Simulation summary

When Sc<sub>5</sub>MnAl<sub>2</sub>C<sub>2</sub> in I4/mmm is calculated with MACE-MPA-0 (machine-learned potential), the bulk modulus is 95 GPa.
When CdZnCl<sub>4</sub> in C2/m is calculated with MACE-MPA-0+D3(BJ) (machine-learned potential), the bulk modulus is 23 GPa.